Formula  Symmetry  Case  Theory  Remark  Result
ordered Hf₂CrZn₀.₅Cd₀.₅  Pmmm  superlattice, 1/1 stacking  TM  -  near-Fermi-level density of states (DOS, window half-width ≈ 0.4 eV) 1.025 states/eV per atom
CoScB₂  Amm2  -  rVV10  doubtful: it includes the strain energy of another functional's geometry  enthalpy of formation -0.3 eV per atom